Calculated properties

[rev-vdW-DF2] Re_5/SiO2(101) (α-cristobalite, 2.4 OSiMe3 nm⁻², 2.4 OH nm⁻²), most stable configuration found, no reaction with the surface (remark: the same calculation in r2SCAN+rVV10 missed its lab check; an atom lies within the surface; may include a change of the surface itself; rests on an intact structure that is metastable against reacting with the surface): binding energy per atom relative to isolated adatoms (positive = bound) = 3.91 eV, ΔE for detaching one adatom to infinite separation on the surface = 5.19 eV